Simulation summary

Crystal; Case; Functional; Remark; Harmonic wavenumber [cm⁻¹]
amorphous SiO2 surface model (OH coverage = 4.1 nm⁻²); "band of the Hf-N stretch of N bonded to two C and Hf (mixed with the N-C stretch of CH3 bonded to N; one mode per cell) at the reacting site before the step (O)2Hf(NEtMe)2* + H2O → (O)2Hf(NEtMe)(OH)* + HNEtMe (earlier: Hf(NEtMe)4 binds at O-H and loses NEtMe as HNEtMe, then the grafted group loses NEtMe as HNEtMe to another O-H), supercell cross-section 1.5 nm²"; DFT (PBEsol); "such values missed their lab check in r2SCAN+rVV10; one small patch, and a learned potential made the glass"; 527